Computed values

With r2SCAN meta-GGA, we obtain for cubic AgSn2 (111) (Fm-3m, cubic) (15.7 Å film) (remark: doubtful) a D(E) averaged from about 0.2 eV below to about 0.2 eV above EF of 0.541 states/eV per atom.
Calculations on fcc copper (111) (12.6 Å film) with PBE+D3 yield a D(E) averaged from about 0.2 eV below to about 0.2 eV above EF of 0.308 states/eV per atom.